Formula & Symmetry & Functional & Result \\
\hline
Bi2O3(SeO4) & P1 & r²SCAN & elastic stiffness constant C11 78.9 GPa; elastic stiffness constant C12 43.1 GPa; elastic stiffness constant C13 26.0 GPa; elastic stiffness constant C22 79.3 GPa; elastic stiffness constant C23 32.8 GPa; elastic stiffness constant C33 89.2 GPa \\
manganese scandium gallium sulfide (MnScGaS₄) & Pnma & r²SCAN & formation energy -1.39 eV per atom \\